Computed values

Crystal & Symmetry & System & Theory & Remark & Electronic density of states near the Fermi level (within about 0.2 eV) [states/eV per atom] \\
\hline
Ir₂Ni(1 0 0) & Immm & 12.1 Å slab & LDA (VWN) & - & 1.378 \\
TiPdAu(1 1 0) & I4mm & 9.4 Å slab & DFT-LDA & - & 0.748 \\
Zr₅C₄N(0 1 0) & Immm & 9.3 Å slab & DFT-LDA & - & 0.241 \\
BaCuSn(0 1 0) & C2/m & 4.4 Å slab & GGA-PBEsol & - & 0.646 \\
IrCu₃(112̄0) & R3̄m & 7.8 Å slab & HSE & doubtful & 0.378 \\
Ni2CuSb & - & (110) film, about 10 Å thick, with Au for the outermost Cu & GGA-PBEsol & - & 0.610 \\
In6Sn & R-3 & (11-20) surface, 14.0 Å film & GGA-PBEsol & doubtful & 0.391 \\
Sc2PdAg & Fm-3m & (110) surface, 9.4 Å film & r²SCAN & - & 0.855 \\
Ti₂In₃(1 1 0) & P4/m & 9.5 Å slab & r²SCAN & - & 0.885 \\
AuIn₃ & - & (100) thin film, t ≈ 10 Å, outermost In atoms replaced with Cu & HSE & doubtful: the cells may differ in a second way, such as a distortion that only some of them made, so their differences needn't come from the stated change & 0.402 \\
WTi₃Mo₂C₆(1 1 0) & C2/m & 8.6 Å slab & optB88-vdW & - & 0.434 \\
BaIn4Sb2 & C2/m & (010) surface, 7.6 Å film & HSE & - & 0.277 \\